Simulation summary

Task: estimate the DFT (PBEsol) result for the lanthanum yttrium titanium oxide LaY$_2$TiO [P4/mmm, #123] (in the unit cell of LaY$_2$ZrO).
Answer: computed VBM–CBM gap 0.00 eV

Q: What does r2SCAN meta-GGA give for half-Heusler PdSbY (under biaxial strain of -3.6% in the (001) plane, other dimensions fixed)?
A: The E$_{strain}$ is 47.25 meV/atom and the average of the two in-plane principal stresses (tension taken as positive) is -9.694 GPa.

Q: What does r2SCAN+D3(BJ) give for PS$_2$ [C2/m, #12]?
A: The mean atomic volume is 20.4 A^3/atom.

Task: estimate the DFT (PBEsol) result for YHfRuAg intermetallic [P4mm, #99].
Answer: intrinsic resistivity at 300 K 23.3 μΩ·cm

Task: estimate the r2SCAN+D3(BJ) result for CaGa$_2$O$_7$P$_2$ [R32, #155].
Answer: average high-frequency dielectric constant 3.010, n$_∞$ (orientational average) 1.735 and n$_e$ − n$_o$ -0.072

In experiments on MgWO4 (P2/c), the formation enthalpy is -1518.3 kJ/mol (298 K, drop solution calorimetry).
Q: What does vdW-DF-cx give for magnesium tungstate [Cmcm, #63]?
A: The formation energy from the elements is -2.55 eV/atom.

Task: estimate the PET-OMAD-S (machine-learned potential) result for CdAs2 [I4122].
Answer: elastic modulus C$_{44}$ 29.82 GPa and Poisson's ratio ν$_H$ in the Hill approximation 0.303

Q: What does r2SCAN meta-GGA give for Pt$_3$Cu$_2$ intermetallic [P$\bar{3}$m1, #164] (remark: without LO-TO splitting)?
A: The highest phonon wavenumber at q = 0 (without LO–TO splitting) is 240 cm-1.

Task: estimate the PET-OMAD-S (machine-learned potential) result for the scandium gallium nitride Sc$_2$GaN$_3$ [I4/mmm, #139] (ε$_{biax}$ = -1% in the (001) plane).
Answer: E$_{strain}$ 2.576 meV/atom and average of the two in-plane principal stresses (tension taken as positive) -3.979 GPa

Task: estimate the r2SCAN meta-GGA result for ScNi$_2$Al intermetallic [P6$_3$/mmc, #194].
Answer: a-axis length 4.058 Å, c-axis lattice parameter 8.063 Å, theoretical density 5.469 g cm⁻³ and average nearest-neighbor distance 2.492 Å

Q: What does DFT (PBEsol) give for the potassium magnesium tin selenide K$_2$MgSnSe$_4$ [I$\bar{4}$, #82]?
A: The formation energy from the elements is -0.95 eV/atom.

Q: What does PET-OMAD-S (machine-learned potential) give for Lu2ScZrP4 [P2/m]?
A: The formation energy from the elements is -1.46 eV/atom.

Task: estimate the HSE06 hybrid DFT result for Ta$_2$PtAl$_3$ intermetallic [P6$_3$/mmc, #194].
Answer: mean atomic volume 15.4 A^3/atom

Task: estimate the DFT (PBEsol) result for TlCdRhI6 [P312].
Answer: mean atomic volume 37.3 A^3/atom

Task: estimate the r2SCAN+D3(BJ) result for InBi [P4/nmm].
Answer: DOS near E$_F$ (about ±0.2 eV) 0.243 states/eV per atom

Task: estimate the HSE06 hybrid DFT result for AuGePSe [R3m, #160].
Answer: DOS near E$_F$ (about ±0.2 eV) 0.070 states/eV per atom